Sc2AsTe in P63/mmc; PBEsol with spin–orbit coupling; phonon energy below which half of the resistivity at 77 K lies: 16 meV
Sm3Ru2Ge4 (samarium ruthenium germanide) in C2/m; DFT (r2SCAN); phonon energy below which half of the resistivity at 77 K lies: 12 meV
WMo in Cmmm; PBEsol with spin–orbit coupling; phonon energy below which half of the resistivity at 77 K lies: 20 meV
Sc-Hf-Al compound Sc2HfAl9 in P4/mmm; PBEsol with spin–orbit coupling; phonon energy below which half of the resistivity at 77 K lies: 20 meV
MgRh6As4 (magnesium rhodium arsenide) in P-6m2; DFT (r2SCAN); phonon energy below which half of the resistivity at 77 K lies: 13 meV
La2Ir2Cu in Immm; DFT (r2SCAN); phonon energy below which half of the resistivity at 77 K lies: 7.2 meV
Zr-Ga-Bi compound Zr6GaBi2 in P-62m; DFT (r2SCAN); phonon energy below which half of the resistivity at 77 K lies: 14 meV
SrGaSn in P63/mmc; DFT (r2SCAN); phonon energy below which half of the resistivity at 77 K lies: 6.3 meV